| Crystal | Symmetry | Case | Theory | Remark | Result |
|---|---|---|---|---|---|
| MnRuRhGe (manganese ruthenium rhodium germanide) | #216 | -3% (001) biaxial strain, out-of-plane dimension fixed | DFT-LDA | - | density of states N(E) averaged over approximately EF ± 0.2 eV 0.563 states/eV per atom; ⟨vF⟩ 2.255 10⁵ m/s; spin polarisation in the vicinity of the Fermi level 86.99 %; maximum site-projected spin moment 3.058 Bohr magnetons; magneto-crystalline anisotropy energy per atom (positive values indicate an easy axis) 0.037 meV atom⁻¹; magneto-crystalline anisotropy energy (MAE) per volume (positive values favour an easy axis) 0.480 MJ/m³ |
| silica (SiO2) | #122 | 6 GPa | DFT-LDA | doubtful | directionally averaged hole effective mass (harmonic mean) 5.133 mₑ |
| Zr3TiC2Pb2 | P3m1 | - | DFT (r2SCAN) | - | density of states N(E) averaged over approximately EF ± 0.2 eV 0.449 states/eV per atom; G_Hill 77.12 GPa; E_Hill 191.8 GPa; elastic constant C11 236.1 GPa; elastic constant C12 77.14 GPa; elastic constant C13 68.56 GPa |
| BrILa2O | #12 | - | rev-vdW-DF2 | - | E_form -2.34 eV atom⁻¹ |